First-principles data

At the binary-encounter-Bethe (BEB) theory on Hartree-Fock orbitals with an ωB97M-V threshold level, gaseous Rh(acac)(CO) (name: (acetylacetonato)(carbonyl)rhodium) (remark: not checked against measurements) shows a σ_ion (total, electron impact, 8 eV) of 0.0442 Å² and a σ_ion (total, electron impact, 10 eV) of 0.482 Å².
At the rev-vdW-DF2//r2SCAN+rVV10 level, the reaction SiHCl2* → SiHCl* + Cl* (decomposition of an adsorbed fragment; the group's Cl moves to a surface Si atom that is bonded to its site, and its Si atom bonds to a surface Si atom that is bonded to its site) at neighbouring atoms of two dimers in one row (Si-SiHCl2 and Si-H) on otherwise clean silicon (001)-(2×1) surface (surface supercell of 2.36 nm²) (remark: r2SCAN+rVV10 missed its lab check on barriers; the reference surface isn't in its lowest form; the reference surface relaxed to a lower form) shows an activation energy Ea of 0.77 eV and a reverse activation barrier Ea(rev) of 0.70 eV.
According to r2SCAN, oxygen trapped by the tantalum vacancy in TaSi2 [P6222, hexagonal] (O neighboring 3 Si, incl. Ta vacancy formation, μ_O from H2O with H2 as product, μ_Ta from pure Ta) (remark: not checked against measurements) has an energy of solution ΔE_sol (ZPE not included) of 3.99 eV and a solution energy E_sol including zero-point energy of 3.77 eV.
According to PBEsol on r2SCAN geometries, the recoil ejection of IrO from the surface of Ir(111), with a quarter layer of O in fcc hollows (2×2) (kick along the outward normal to the group IrO as a whole with ligands that it shared with its neighbours, which has 9 Ir-Ir and 2 O-Ir bonds to the surface and whose Ir lies 1.22 Å below the highest atom, 1.02 nm² cell at 0 K) (remark: the same calculation in r2SCAN missed its lab check on differences between elements' cohesive energies) has an energy to remove a neutral IrO fragment to infinity without any relaxation of 11.20 eV.
According to HSE06 on r2SCAN+rVV10 geometries, layered hexagonal (held flat) ZnS with Cd on 16.7% of the cation sites (stress-free, one quasi-random Zn40Cd8S48 cell) (remark: not checked against measurements) has a total energy relative to the wurtzite structure of 312.4 meV per formula unit.
According to HSE06 on r2SCAN geometries, an O atom (bonded to 1 Ga and 2 Zn; 3.91 Å from the defect) at interstitial H (charge -1; as a hydroxyl; nearest metals Zn at 2.6 Å, Zn at 2.6 Å, Zn at 2.6 Å, Ga at 2.6 Å and Zn at 2.8 Å) in amorphous In-Ga-Zn-O (In:Ga:Zn = 1:3:6) (remark: such values missed their lab check; a learned potential made the glass; it may ionize in a larger cell; metals trap two of the electrons, and in HSE06 such forms are almost never as stable as charge +1; includes a lasting rearrangement of the glass) has a ¹⁷O C_Q of 4.78 MHz.
According to PBEsol on r2SCAN geometries, Ir on Ni's site in Ni2Al3 [P-3m1] (rich limits set by the pure elements or spontaneous vacancies, ignoring other compounds) (remark: not checked against measurements) has a solution energy of Ir under Ni-rich conditions, relative to bulk Ir of -0.29 eV and a solution energy of Ir under Al-rich conditions, relative to bulk Ir of -1.84 eV.
At the PBE0-D3(BJ) on r2SCAN+rVV10 geometries level, the reaction Si-C + H2S → Si-SH + H-C of one molecule with one Si-C bond in amorphous Si42C10O64 cell representing H-free SiOC with 9 at.% C (r(Si–C) = 1.94 Å, one bond selected for low ETS, attacked Si CN = 3 (O) + 1 (C), leaving C CN = 4 (Si), θ(Si–C–Si) = 106°/110°/114° to this bond) (remark: barely checked against measurements; the glass is a bond-switching model; probably about 0.2 eV too low, to judge by coupled cluster on molecules) shows an energy of the activated complex relative to the free gas and the bare glass of 1.60 eV and an energy barrier relative to the most stable pre-reaction complex at the bond of 2.14 eV.
At the r2SCAN+rVV10 level, a shorted capacitor of polar (Pca21) HfO2 (001) between Ir(110) electrodes (8 cation planes thick, fcc Ir strained to fit the film, abrupt single-domain model, polarization counted from cubic fluorite, polarized from bottom to top, with one O moved from the film's outermost layer into the electrode at the bottom interface, one per 79 Å², neutral cell, planes counted from the interface that the polarization points away from) (remark: not checked against measurements) shows a mean net Bader charge on the cations of cation layer 1 of 2.55 e, a mean net Bader charge on the cations of cation layer 2 of 2.65 e, a mean net Bader charge on the cations of cation layer 3 of 2.65 e, a mean net Bader charge on the cations of cation layer 4 of 2.65 e, a mean net Bader charge on the cations of cation layer 5 of 2.66 e and a mean net Bader charge on the cations of cation layer 6 of 2.66 e.
At the ωB97M-V/C-PCM//B3LYP-D4 level, H3O⁺-assisted Si–O bond scission by aqueous H3PO4 in the Si(OH)3–OB(OH)2 cluster model of borosilicate glass (associative reaction path, 1 M etchant as a preformed complex, 3 added explicit waters) (remark: this method missed its lab check) shows a relative free energy of the product complex (PC) at 25 °C, with the sum of the isolated reactants set to zero of 29.9 kJ mol⁻¹.
At the rev-vdW-DF2 level, the band of the bend of CH bonded to two C and Ru (mixed with the skeletal bend at CH bonded to two C and Ru; the 4th highest in wavenumber of 4 such; 6 modes per cell) at the reacting site after the step N-H* + Ru(EtCp)(dmpd) → N-Ru(EtCp)* + Hdmpd (dmpd = 2,4-dimethylpentadienyl) on β-Si3N4(0001) covered with NH2 (6.0 nm⁻²) and NH (6.0 nm⁻²) (simulation cell of 1.5 nm²) (remark: not checked against measurements; the product may have lower forms) shows an infrared band strength per cell for out-of-plane polarisation of 31 km/mol.
According to dielectric-dependent range-separated hybrid r2SCAN, an adatom of Cl on free-standing monolayer ZrNCl (β) (remark: such values missed their lab check) has a (0/-1) thermodynamic transition level above the valence band edge of 3.10 eV, a (0/-1) thermodynamic transition level below the conduction band edge of 0.78 eV and a vacuum-referenced (0/-1) charge transition level of -4.87 eV.